Computed values

a-InGaZnO (In:Ga:Zn = 2:1:2), O atom (neighbours Ga at 1.86 Å (which has 4 O), Zn at 2.04 Å (4 O), In at 2.21 Å (5 O), In at 2.61 Å (4 O); 4.44 Å from the defect) at an O vacancy holding one H (charge 0; as H on metal; the missing O was bonded to 1 In, 1 Ga and 1 Zn; nearest metals Ga at 1.8 Å, Zn at 1.9 Å, In at 2.7 Å, Zn at 3.0 Å and Zn at 3.3 Å) by HSE06 on r²SCAN geometries (remark: not checked against measurements; a learned potential made the glass; it may ionize in a larger cell; this form is never the stable one in HSE06) -> isotropic ¹⁷O hyperfine constant a_iso -115 MHz, principal value of A(¹⁷O) with the smallest magnitude -108 MHz, ¹⁷O HFC tensor principal value of intermediate magnitude -108 MHz, oxygen-17 principal hyperfine parameter A of largest magnitude -130 MHz
clean monoclinic HfO2(001) surface, etch step *HfF2 + HF(g) → *HfF2-F + H (on 1 O) (HF splitting its H-F bond; once the site has reacted with 2 HF), simulation cell with a 1.06 nm² cross-section parallel to the surface by ωB97M-V//r²SCAN+rVV10 (remark: not checked against measurements; the product is barely a minimum; the surface is metastable, as it has a lower form) -> energy of the product relative to the separated reactants -0.25 eV
α-cristobalite SiO2(101) with 4.9 single silanols per nm², surface O atom (bonded to Si, and to B of the adsorbate; 0.3 Å below the adsorbate-free surface's top heavy atom) beside the adsorbed product of the step O-BCl2* + NH3 → O-BCl(NH2)* + HCl (earlier: BCl3 binds at O-H and loses Cl as HCl), coverage 0.61 per nm² by HSE06 ΔSCF on r²SCAN+rVV10 geometries (remark: its lab check passed, but had no case like this; the product may have lower forms) -> EB(O 1s) (adsorbate-free surface E_vac = 0, calibrated to one experimental line) 538.35 eV, O 1s core-level shift with respect to the substrate line 0.39 eV
amorphous Si3N4 surface with 4.3 NH2 nm⁻² and 4.3 NH nm⁻², reaction [C2F3O2]* + Mo(CO)6 → [C2F3O2]Mo(CO)5* + CO at a full inhibitor layer of CF3COOH (bound by CF3COOH + NH2* → C2O2F3* + NH3; 3.4 per nm²), cell footprint 1.16 nm² by r²SCAN+rVV10 (remark: one patch of a glass that a learned potential made; the slab has a lower form) -> q_Bader of the reacting O atom at the transition state -1.20 e, q_Bader of the reacting Mo atom at the transition state 1.46 e, q_Bader of the reacting C atom at the transition state 1.15 e
gaseous HfCl2(NH3)⁻, anion of: amminedichlorohafnium by ωB97M-V//ωB97X-D3(BJ) -> multiplicity of the electronic ground state 2
TaCp adsorbed on Si-terminated TaSi2(10-12) by r²SCAN+rVV10//rev-vdW-DF2 (remark: the same calculation in rev-vdW-DF2 missed its lab check) -> formation energy with Ta(s), CH4(g) and H2(g) as reference states 4.03 eV
am-InGaZnO4, Ga atom (bonded to 4 O; to 5 O without the defect; 2.16 Å from the defect) at an O vacancy holding one H (charge +1; as H on metal; the missing O was bonded to 1 In, 2 Ga and 1 Zn; nearest metals Zn at 2.0 Å, Ga at 2.2 Å, In at 2.3 Å, Zn at 3.3 Å and Ga at 3.4 Å) by LAK on r²SCAN geometries (remark: such values missed their lab check; a learned potential made the glass; includes a lasting rearrangement of the glass) -> NQCC C_Q for Ga-71 22.0 MHz
pristine molybdenum (110) substrate, surface Mo atom (bonded to 10 Mo, and to N of the adsorbate; 0.1 Å above the adsorbate-free surface's top heavy atom; one of 2 alike) beside intact adsorbed N2, θ = 0.89 nm⁻² by r²SCAN on r²SCAN+rVV10 geometries -> Bader charge on Mo in the ground state 0.30 e, Bader charge on core-ionised Mo, counting the hole's positive charge -0.14 e
Si(111) terminated with one F per outermost Si atom, etch step (*Si)3Si• + IF5(g) → (*Si)3SiF + IF4(g) (the dangling bond taking F from IF5), simulation cell with a 1.15 nm² cross-section parallel to the surface by transition-state theory on r²SCAN+rVV10 (remark: this method missed its lab check on barriers; semilocal DFT tends to lower or remove radicals' barriers) -> common logarithm of the reaction frequency per free site in s⁻¹ at 250 °C, gas supplied at 1 Torr 3.9, common logarithm of the reaction frequency per free site in s⁻¹ at 600 °C, gas supplied at 1 Torr 3.3, lg(k/s⁻¹) at 25 °C, reactant already adsorbed 10.8, lg(k/s⁻¹) at 250 °C, reactant already adsorbed 11.7, lg(k/s⁻¹) at 600 °C, reactant already adsorbed 12.2
InMe3 adsorbed on AlN(0001), with NH2 on three in four of the top Al atoms and NH3 on the rest, coverage 1.00 per nm², intact by r²SCAN+rVV10 (remark: not checked against measurements; the slab has an unscreened polarization field) -> adsorption energy (negative if bound) -0.90 eV
clean (110) surface of tungsten, reaction HfCp(NMe2)3 → C11H22HfN3* + H* (by C-H scission; HfCp(NMe2)3 = (cyclopentadienyl)tris(dimethylamido)hafnium) at a full inhibitor layer of octylphosphonic acid (bound by OctPO3H2 → PC8H18O3* + ½ H2; 5.4 per nm²), less one molecule per cell,, cell footprint 1.48 nm² by r²SCAN+rVV10 (remark: not checked against measurements; a surface atom is drawn up, over an unknown barrier; from a constrained structure, not a true saddle; the reference layer relaxed to a lower form) -> ΔETS (vs. separated reactants) 7.95 eV, activation barrier from the adsorbed state 8.63 eV, transition-state destabilization by the inhibitor (positive if raised), inhibited minus uninhibited surface at their respective best sites 11.16 eV
Ga-doped InAs (F-43m, 6.25% of In sites substituted, 1.1×10²¹ cm⁻³), periodically arranged neutral impurities, cell dimensions from r2SCAN+rVV10 for the undoped crystal, no spin-orbit interaction by TASK on r²SCAN geometries (remark: not checked against measurements) -> doping-induced valence band edge shift (aligned at the host cores) -0.014 eV, remaining spectral weight at the top of the valence band 99 %, Ga character at the top of the valence band 1.1 %, doping-induced conduction band edge shift (aligned at the host cores) -0.068 eV, fraction of spectral weight preserved at the conduction band edge 99 %, Ga character of the CBM 4.6 %
interstitial N2 in a-InGaZnO with In:Ga:Zn = 2:1:1, void-adjacent site average, EF = E_CBM, vs. N2(g) by DD-PBE0 (remark: a learned potential made the glass; not checked against measurements; without dispersion) -> defect formation energy E^f[X^q] for q = 0 1.25 eV
reaction RuCp(CO)* → Ru(CO)* + (Cp)* on Ru(0001) by rev-vdW-DF2 (remark: this method puts whole depositions too far uphill) -> ΔrE for separately adsorbed species 0.11 eV
amorphous Al2O3 with 7.2 F per nm², C atom (bonded to H and 2 C; one of 3 alike) of intact adsorbed pyridine, coverage 0.90 per nm² by PBEsol ΔSCF on r²SCAN+rVV10 geometries (remark: its lab check passed, but had no case like this; one small patch, and a learned potential made the glass; the surface is metastable, as it has a lower form) -> EB(C 1s) (adsorbate-free surface E_vac = 0, calibrated to one experimental line) 292.08 eV
gaseous MoCp2Br2, name: dibromobis(cyclopentadienyl)molybdenum by binary-encounter-Bethe (BEB) theory on Hartree-Fock orbitals with an ωB97M-V threshold (remark: not checked against measurements; Hartree-Fock's electronic state may differ from DFT's) -> electron-impact TICS at 8 eV 0.313 Å², electron-impact TICS at 10 eV 1.59 Å², electron-impact TICS at 12 eV 4.07 Å², electron-impact TICS at 15 eV 8.57 Å², electron-impact TICS at 20 eV 15.7 Å², electron-impact TICS at 30 eV 25.7 Å²